Calculated properties

compound, system, functional, remark, difference in gas-referenced transition-state energy between the covered and clean surfaces (covered − clean) [eV]
reaction H2* → 2 H* on Si-terminated C54-TiSi2(111) precovered with 8.8 Si per nm², surface cell area 1.36 nm², r²SCAN+rVV10//rev-vdW-DF2, the same calculation in rev-vdW-DF2 missed its lab check on clean surfaces' barriers; DFT didn't follow the whole path; it binds differently on the clean surface, 0.68
the reaction CH2CHCH2* → CH2CHCH* + H* on Si-terminated CoSi2(111) precovered with 16.1 Si per nm², 1.12 nm² cell, rev-vdW-DF2, this method missed its lab check on clean surfaces' barriers; the clean surface was searched harder than the layer, 0.17
the reaction Ru(C6H6)(chd)* → Ru(C6H6)* + chd* on Ru(0001) precovered with 10.1 H per nm², "1.59 nm² cell, chd: 1,3-cyclohexadiene", rev-vdW-DF2, "this method missed its lab check on clean surfaces' barriers; the search may have missed a lower arrangement of the layer; the clean surface's value is doubtful; only an estimate, as no saddle converged; it binds differently on the clean surface", 4.23
surface reaction Co(CH2CHCH2)(CO)3(ads) → Co(CH2CHCH)(CO)3(ads) + H(ads) on Co/Si-terminated CoSi(100) with 14.1 Si adatoms per nm², surface cell area 1.56 nm², RPBE//rev-vdW-DF2, the surface itself rearranges; the clean surface was searched harder than the layer; the clean surface's cell may differ in width; it binds differently on the clean surface, 1.11